Computed values

- K2Cu2HgCl6 (C2/m, monoclinic): r2SCAN+rVV10 volume 25.6 Å³/atom
- CsTl(SeO4)2 (R-3, rhombohedral): r2SCAN energy above hull 0.0 meV/atom, cohesive energy 3.53 eV/atom, density 4.88 g/cm³, formation energy with spin-orbit coupling -0.970 eV/atom
- HfTiAs (Pnma, orthorhombic): r2SCAN density 9.64 g/cm³
- NaSnS2 (R-3m, rhombohedral): r2SCAN (remark: metallic, and in good metals electrons carry most of the heat) bulk over shear modulus 1.78, longitudinal sound speed 4.58 km/s, transverse sound speed 2.59 km/s, mean sound speed 2.88 km/s, Debye temperature 307 K, minimum lattice thermal conductivity 0.69 W/(m K)
- SrCa2BN3 (P4/mmm): r2SCAN electron mass (in the ab plane) 0.48 m_e, electron mass (along c) 0.31 m_e
- RbNaYCl5 (C2/c, monoclinic): r2SCAN+rVV10 hole mass (at 2° from [10−1]) 3.7 m_e, hole mass (along b) 6.6 m_e, hole mass (at 7° from [101]) 23 m_e
- MgCoSi (Pnma, orthorhombic): r2SCAN states at the Fermi level per eV per atom of its element (Co 3d) 0.92, states at the Fermi level per eV per atom of its element (Si 3p) 0.42
- Ca2CoNb2O8 (C2/c, monoclinic): r2SCAN+U magnetic moment 0.23 μB/atom
- Ta4Zn5 (I4/mmm, tetragonal): r2SCAN mean interband ε2 from 800 to 2500 nm 24
- RhPt3 (P4/mmm, tetragonal): r2SCAN mean interband ε2 from 800 to 2500 nm 73
- Hf2Pt3Au (P4mm, tetragonal): r2SCAN mean Bader charge (Hf) 1.94 e, mean Bader charge (Pt) -1.04 e, mean Bader charge (Au) -0.76 e
- Pd3Se4 (Fd-3m, cubic): r2SCAN interband ε2 (0.5 eV) 42, interband ε2 (0.75 eV) 46, interband ε2 (1 eV) 33, interband ε2 (1.25 eV) 33, interband ε2 (1.5 eV) 31, interband ε2 (2 eV) 20